First-principles data

We ran DD-RSH-CAM on Pt$_\text{i}$ in silicon carbodiimide nitride in Aea2 and found that its r$_{min}$(Pt–N), charge state q = +3 is 2.06 angstrom, its r$_{min}$(Pt–N), charge state q = +2 is 2.06 angstrom, its r$_{min}$(Pt–N), charge state q = +1 is 2.14 angstrom, its r$_{min}$(Pt–C), charge state q = 0 is 2.02 angstrom, its r$_{min}$(Pt–C), charge state q = -1 is 1.93 angstrom and its r$_{min}$(Pt–C), charge state q = -2 is 2.00 angstrom.